{"formula": "Y2AlVO6", "sg": "P21/c, No. 14", "xc": "r2SCAN+U shifted to the HSE06 gap", "static index of refraction (electronic only)": 1.99, "high-frequency dielectric constant": 3.94, "RI at 589 nm": 2.02, "optical birefringence (λ → ∞)": 0.017, "birefringence at a wavelength of 589 nm": 0.019, "Abbe's number": 40}
{"formula": "ordered CsMgSb0.5As0.5", "sg": "P4mm, No. 99", "xc": "DFT-HSE06", "calculated minimum direct band gap [eV]": 1.61, "calculated E_gap with SO coupling [eV]": 1.35, "calculated direct band gap with SOC [eV]": 1.44}
{"formula": "SrMg5Al2", "sg": "Immm, No. 71", "xc": "DFT-r2SCAN", "zz component of the Sr electric-field-gradient tensor in its principal axis system [×10²¹ V/m²]": 4.36, "strontium electric field gradient (EFG) asymmetry parameter": 0.15, "Sr quadrupolar coupling magnitude [MHz]": 32.1, "position of the highest-frequency peak in the strontium NQR spectrum [MHz]": 5.35, "zz component of the Al electric-field-gradient tensor in its principal axis system [×10²¹ V/m²]": 0.24, "aluminum electric field gradient (EFG) asymmetry parameter": 0.76}
{"formula": "Ca2SnSe4", "sg": "Pnma, No. 62", "xc": "r2SCAN+rVV10", "tin 5s occupation number per atom": 1.2, "VBM-referenced center of mass of the occupied Sn 5s partial DOS [eV]": -7.63, "tin 5p occupation number per atom": 2.1, "selenium 4p occupation number per atom": 5.0, "VBM-referenced center of mass of the occupied Se 4p partial DOS [eV]": -1.47}
{"formula": "La5Sb2Te2", "sg": "Cmce, No. 64", "xc": "r2SCAN+rVV10", "heat of formation [eV per atom]": -1.46}
{"formula": "cryolite-type Na3GaF6", "xc": "r2SCAN shifted to the HSE06 gap", "direct absorption onset at α = 1 μm⁻¹ [eV]": 8.80, "calculated offset of the absorption onset above the band gap [eV]": 0.20, "direct absorption onset at α = 10 μm⁻¹ [eV]": 9.13, "absorption coefficient at 589 nm from direct transitions [per μm]": 0.00, "ideal solar cell efficiency for a 0.5 μm thick absorber with direct absorption only [%]": 0.0}
{"formula": "MnPdRhSe4", "sg": "Cm, No. 8", "xc": "DFT-r2SCAN", "Bader volume averaged over Mn sites [Å³]": 11.5, "Bader volume averaged over Pd sites [Å³]": 16.1, "Bader volume averaged over Rh sites [Å³]": 15.6, "Bader volume averaged over Se sites [Å³]": 24.1}
{"formula": "η-carbide Ti3NiAl2C", "xc": "DFT-r2SCAN", "Bader volume averaged over Ti sites [Å³]": 10.5, "Bader volume averaged over Ni sites [Å³]": 24.5, "Bader volume averaged over Al sites [Å³]": 11.4, "Bader volume averaged over C sites [Å³]": 14.1}
{"formula": "TlSbH2F8", "sg": "C2/m", "xc": "r2SCAN + SOC", "VB spin splitting [meV]": 0.00, "valence-band spin-splitting coefficient α [eV Å]": 0.00, "spin-splitting energy ΔE (CB) [meV]": 0.00, "k-linear conduction-band spin-splitting coefficient [eV Å]": 0.00}
{"formula": "L12 VPd3", "xc": "DFT-r2SCAN", "σ_abs/V for a small spherical nanoparticle in water at λ = 400–700 nm [μm²/μm³]": 12, "σ_abs/V for a small spherical nanoparticle in water at λ = 700–1350 nm [μm²/μm³]": 4.0}
{"formula": "Na6O(AsO4)Br", "sg": "F-43m, No. 216", "xc": "DFT-r2SCAN", "electron band mass [m₀]": 0.42}
{"formula": "Sr2Zn", "sg": "I4/mmm, No. 139", "xc": "DFT-r2SCAN", "calculated band-gap energy [eV]": 0.00}